Simulation summary

formula & symmetry & system & theory & result \\
\hline
SrRhF$_6$ & #2 & - & r²SCAN & magnetisation 0.11 T \\
MnSbS$_2$Br & #12 & at 300 K & r2SCAN+rVV10 & cubic forces at classical thermal displacements percent of harmonic 19; four phonon percent of heat carrying phonons scattering 11; tunnelling percent of conductivity 14 \\
La$_2$ZrO$_5$ & #62 & free holes & HSE06 with spin–orbit coupling & Seebeck coefficient at 600 K (doping 1e+18 per cm³) 758 μV/K; Seebeck coefficient at 600 K (doping 1e+19 per cm³) 560 μV/K; Seebeck coefficient at 600 K (doping 1e+20 per cm³) 361 μV/K; Seebeck coefficient at 600 K (doping 1e+21 per cm³) 164 μV/K \\
Li$_2$ZnCl$_4$ & #62 & - & r²SCAN & electronic permittivity 2.84; ionic permittivity 5.38; refractive index 1.69; birefringence 0.043; reflectance below the gap 0.065; electronic polarisability 13.0 Å³ per formula unit \\